{"compound": "dissociation of adsorbed H2O into adsorbed OH and H on CH2CHCHCH2-precovered Mo(110) (1.8 CH2CHCHCH2 per nm²)", "system": "slab cell with a surface area of 1.12 nm²", "method": "harmonic transition-state theory on RPBE//rev-vdW-DF2", "remark": "the layer has a lower arrangement that the search missed; any barrier to entering the layer is left out", "log10 of the reactive sticking coefficient at 300 °C, neglecting site blocking by the layer": -5.0}
{"compound": "reaction Ru(hfac)2(CO)2* → Ru(CF3C(O)CC(CF3)O)(hfac)(CO)2* + H* on Ru(0001) precovered with 3.8 CO per nm²", "system": "1.59 nm² cell, hfac: hexafluoroacetylacetonate", "method": "harmonic transition-state theory on optB88-vdW//rev-vdW-DF2", "remark": "the same calculation in rev-vdW-DF2 missed its lab check on clean surfaces' barriers; the barrier may be too high, as the path starts above the reactants' lowest state; any barrier to entering the layer is left out; may be too fast, as any rise to the separated fragments isn't counted", "log10 of the reactive sticking coefficient at 300 °C, neglecting site blocking by the layer": 0.0}